Calculated properties

compound  symmetry  method  result  expt.
cubic perovskite CuLaO3  -  hybrid DFT (HSE06)  computed minimum vertical gap between the valence and conduction bands 2.30 eV; mass per unit volume 7.39 g/cm³  -
GST225  No. 156  rev-vdW-DF2  computed minimum vertical gap between the valence and conduction bands 0.25 eV  Ge2Sb2Te5 (hexagonal, P-3m1): optical gap = 0.5 eV
lithium molybdenum oxide Li4MoO5  No. 79  r2SCANh  computed minimum vertical gap between the valence and conduction bands 4.25 eV; mass per unit volume 3.85 g/cm³; energy relative to competing phases 33 meV atom⁻¹  -
CH3PCl3  No. 1  r2SCAN+D4  computed minimum vertical gap between the valence and conduction bands 3.26 eV  -
CsBH4S4  No. 82  hybrid DFT (HSE06)  computed minimum vertical gap between the valence and conduction bands 5.44 eV  -
B1 silver monobromide  -  HSEsol  computed minimum vertical gap between the valence and conduction bands 3.75 eV; mass per unit volume 6.70 g/cm³; energy relative to competing phases -92 meV atom⁻¹  density = 6.47 g/cm³ (face centered cubic); AgBr (phase not stated): smallest direct gap = 4.44 eV (4.2 K, exciton peak plus binding energy, optical absorption)
CuBe2AlSe4  I-42m  hybrid DFT (HSE06)  computed minimum vertical gap between the valence and conduction bands 3.09 eV  -
NaClF2  No. 166  hybrid DFT (HSE06)  computed minimum vertical gap between the valence and conduction bands 4.29 eV  -